Simulation summary

RPBE on rescaled PBEsol geometries run on copper (Fm-3m, no. 225), adsorbed N* on the (111) facet, step adsorption of N on unreconstructed Cu(557), A steps ({100} microfacets), 12.4 Å wide terraces, 1 N per 7.6 Å of step, binding to 2 Cu in the edge row and 2 at the bottom of the step (remark: not checked against measurements) finished: ΔE vs. lowest-energy terrace site = -0.51 eV
r2SCAN+rVV10 on rescaled PBEsol geometries run on Ru (P63/mmc), adsorbed atomic F on the (0001) surface, unreconstructed, with the B step (close-packed, with a triangular microfacet), on the vicinal (01-19) surface with terraces 10.5 Å wide on average, between A and B steps in turn, one F per 8.1 Å of step, with F at the step, bonded to 2 Ru of the step's edge (remark: not checked against measurements) finished: ΔE vs. lowest-energy terrace site = -0.43 eV